With optB88-vdW//rev-vdW-DF2, we obtain for SiH adlayer on the Pt(111) surface (1.29 nm² of surface per periodic cell) (remark: the surface itself rearranges; may be far too high, as forms that rebuild the surface were set aside) an E_f per adsorbate at 7.8 nm⁻² (average, referenced to SiH4(g) and H2(g)) of -1.76 eV.
With DFT-HSE06, we obtain for an oxygen vacancy near the a-SiO2/β-Ga2O3(-201) interface (at a depth of 1.4 Å in amorphous SiO2 from interface 1, 2-fold coordinated by Si) (remark: one site in one model) a net spin magnetic moment in charge state +2 of 0.00 μB and a shortest Si···Si separation across the vacancy, charge state +2 of 6.10 Å.
Calculations on a Si dangling orbital (•Si≡Ge2Si) in the near-interface region of HfO2/SiO2 on (001)-oriented Si0.75Ge0.25 strained to the Si lattice (0.6 Å into the Si0.75Ge0.25 from interface 4, the lower (001) face of Si0.75Ge0.25 against SiO2, total charge 0, reaction: Si-H + NH3 → Si-NH2 + H2) with HISS (remark: one path at one site in one model; the bonds that change differ from those named; an end point may not be fully relaxed; more than one step, with one saddle converged; not checked against measurements) yield an activation barrier in the forward direction of 1.35 eV.
Calculations on an isolated neutral Ru–Ir atom pair (minimum-energy electronic state among those found) with scalar-relativistic r2SCAN yield an E(next) − E(lowest) for the electron configurations found at R = 0.4 Å of 0.45 eV, an E(next) − E(lowest) for the electron configurations found at R = 0.45 Å of 0.47 eV, an E(next) − E(lowest) for the electron configurations found at R = 0.5 Å of 0.64 eV, an E(next) − E(lowest) for the electron configurations found at R = 0.6 Å of 0.31 eV, an E(next) − E(lowest) for the electron configurations found at R = 0.7 Å of 0.24 eV and an E(next) − E(lowest) for the electron configurations found at R = 0.8 Å of 0.16 eV.